Calculated properties

Within PBEsol, In<sub>3</sub>Al<sub>2</sub>As<sub>2</sub>Bi<sub>3</sub> in Imm2, #44 is found to have a bulk modulus of 46 GPa. Ga<sub>6</sub>P<sub>5</sub>Sb in P3m1, #156 was studied in PET-OMat-S (machine-learned potential), where its bulk modulus equals 66 GPa. Within PBEsol, BaAg2Ge3 in P6/mmm is found to have a bulk modulus of 67 GPa. NbRu<sub>7</sub> in Cmm2, #35 was studied in PET-OMat-S (machine-learned potential), where its bulk modulus equals 262 GPa. Within PBEsol, BaSr<sub>2</sub>InO in P4/mmm, #123 is found to have a bulk modulus of 40 GPa. Within rVV10, Pb<sub>4</sub>F<sub>4</sub>I<sub>3</sub>Br in I4mm, #107 is found to have a bulk modulus of 28 GPa. Within PET-OMAD-S (machine-learned potential), VAl in P21/m is found to have a bulk modulus of 142 GPa. Within PET-MAD-S 1.6 (machine-learned potential), LaYTe<sub>2</sub>F<sub>2</sub> in P2/m, #10 is found to have a bulk modulus of 57 GPa. Within PET-MAD-S 1.6 (machine-learned potential), LiCuAl2S4 in I-4 is found to have a bulk modulus of 64 GPa. NiPt2B3 in C2/m was studied in PET-OMat-S (machine-learned potential), where its bulk modulus equals 182 GPa. Within GAM, Ga<sub>2</sub>SnTe in I-42d, #122 is found to have a bulk modulus of 28 GPa. NiZnAs in P4/nmm, #129 was studied in SevenNet-l3i5 (machine-learned potential), where its bulk modulus equals 96 GPa. Within PET-OMAD-S (machine-learned potential), In<sub>5</sub>Ga<sub>2</sub>Sb<sub>7</sub> in R3m, #160 is found to have a bulk modulus of 42 GPa. PdInSn in P6<sub>3</sub>mc, #186 was studied in PBEsol, where its bulk modulus equals 76 GPa. LuBiO<sub>2</sub>I<sub>2</sub> in P4mm, #99 was studied in SevenNet-l3i5+D3(BJ) (machine-learned potential), where its bulk modulus equals 36 GPa. NbCoGe in P4/nmm, #129 was studied in MACE-MPA-0 (machine-learned potential), where its bulk modulus equals 187 GPa. Within MACE-MPA-0 (machine-learned potential), PtLi<sub>2</sub>In in P4/mmm, #123 is found to have a bulk modulus of 61 GPa. Within EAM (force field), TiFe<sub>3</sub>Al<sub>2</sub> in P4/mmm, #123 is found to have a bulk modulus of 87 GPa. ferroelectric lithium niobate in R3c, #161 was studied in PET-OMAD-S (machine-learned potential), where its bulk modulus equals 110 GPa. In experiments on it, the bulk modulus is 112 GPa. NbTa2W3 in Amm2 was studied in PBEsol, where its bulk modulus equals 256 GPa. CsNaPbF<sub>6</sub> in P312, #149 was studied in SevenNet-l3i5 (machine-learned potential), where its bulk modulus equals 16 GPa. Ca<sub>2</sub>HfNbN<sub>4</sub> in P2/m, #10 was studied in PBEsol, where its bulk modulus equals 193 GPa. Within PBEsol, Ca3Pt4Zn in I4/mmm is found to have a bulk modulus of 102 GPa. Within PET-OMat-S (machine-learned potential), Zr2CSb in R-3m is found to have a bulk modulus of 123 GPa.